DFT results

KZnSb [P6_3/mmc] | G0W0 from r²SCAN (with r²SCAN's spin-orbit coupling added) | calculated smallest direct gap from G0W0 with spin-orbit coupling 1.30 eV | smallest vertical gap minus band gap by single-shot GW including spin-orbit effects 0.00 eV
Ba2BiBr [R-3m], gap: own, wavelength: 2000, thickness: 500 | r²SCAN+rVV10 with independent particles and r²SCAN+rVV10's gap, at 2000 nm | refractive index n at 2000 nm (below the direct band gap) 2.81 | birefringence Δn at 2000 nm for a photon energy below the direct gap 0.052